{"formula": "orthorhombic CGaTa3", "sg": "Cmcm, No. 63", "case": "Mo dopant on a Ta site (Mo_Ta) (15-fold site), on 1 of 18 sublattice sites", "xc": "GAM", "electronic density of states near the Fermi level (within about 0.4 eV) [states/eV per atom]": 0.386}
{"formula": "tetragonal MgPPt5", "sg": "P4/mmm, No. 123", "xc": "OFR2", "electronic density of states near the Fermi level (within about 0.4 eV) [states/eV per atom]": 0.413}
{"formula": "tetragonal Mn2Ni5Pt3", "sg": "P4/mmm, No. 123", "case": "Pd dopant on a Ni site (Pd_Ni) (site 2 of 3), with 20% palladium", "xc": "hybrid DFT (HSE06)", "electronic density of states near the Fermi level (within about 0.4 eV) [states/eV per atom]": 0.386, "degree of spin polarisation around E_F [%]": -39.56, "net magnetic moment of the simulation cell (spin only) [μB]": 13.09, "largest local spin magnetic moment μ_spin [μB]": 4.085}
{"formula": "HfTi3N", "sg": "Pmn21", "case": "neutral N vacancy, 30-atom cell", "xc": "HISS", "electronic density of states near the Fermi level (within about 0.4 eV) [states/eV per atom]": 0.432}
{"formula": "triclinic AsIn3Sb2", "sg": "P1, No. 1", "case": "neutral As vacancy (V_As), calculated in a cell of 36 atoms", "xc": "hybrid DFT (HSE06)", "remark": "doubtful: a label or description may not fit the structure that was computed", "electronic density of states near the Fermi level (within about 0.4 eV) [states/eV per atom]": 0.346}
{"formula": "rhombohedral CuPd", "sg": "R-3m, No. 166", "case": "neutral Pd vacancy (V_Pd), calculated in a cell of 32 atoms", "xc": "hybrid DFT (HSE06)", "electronic density of states near the Fermi level (within about 0.4 eV) [states/eV per atom]": 0.292}
{"formula": "trigonal InLaNi", "sg": "P31m, No. 157", "case": "Pd dopant on a Ni site (Pd_Ni) (6-fold site), on 1 of 9 sublattice sites", "xc": "HISS", "electronic density of states near the Fermi level (within about 0.4 eV) [states/eV per atom]": 0.540}
{"formula": "orthorhombic AsNi2PYb", "sg": "Fmm2, No. 42", "xc": "MS2", "electronic density of states near the Fermi level (within about 0.4 eV) [states/eV per atom]": 0.526}
{"formula": "Ti3NbZn8", "sg": "P3m1", "case": "Ag substituting for Zn (site 1 of 4), 1 in 24", "xc": "DFT-PBEsol", "electronic density of states near the Fermi level (within about 0.4 eV) [states/eV per atom]": 0.798, "degree of spin polarisation around E_F [%]": -8.86, "net magnetic moment of the simulation cell (spin only) [μB]": 9.735, "largest local spin magnetic moment μ_spin [μB]": 1.056}
{"formula": "rhombohedral Cu2Mg4Y", "sg": "R-3m, No. 166", "case": "neutral Y antisite on the Mg site (Y_Mg) (4-fold site), calculated in a cell of 28 atoms", "xc": "DFT (r2SCAN)", "electronic density of states near the Fermi level (within about 0.4 eV) [states/eV per atom]": 0.458}
{"formula": "monoclinic Ge3Ni4SiTi4", "sg": "Pm, No. 6", "case": "Fe dopant on a Ni site (Fe_Ni) (site 1 of 4), on 1 of 8 sublattice sites", "xc": "HISS", "electronic density of states near the Fermi level (within about 0.4 eV) [states/eV per atom]": 0.214, "degree of spin polarisation around E_F [%]": -15.25, "net magnetic moment of the simulation cell (spin only) [μB]": 1.956, "largest local spin magnetic moment μ_spin [μB]": 2.907}
{"formula": "tetragonal dicobalt boride", "sg": "I4/mcm, No. 140", "case": "P dopant on a B site (P_B), with 25% phosphorus", "xc": "MGGAC", "electronic density of states near the Fermi level (within about 0.4 eV) [states/eV per atom]": 0.690, "degree of spin polarisation around E_F [%]": -58.77, "net magnetic moment of the simulation cell (spin only) [μB]": 10.1, "largest local spin magnetic moment μ_spin [μB]": 1.369}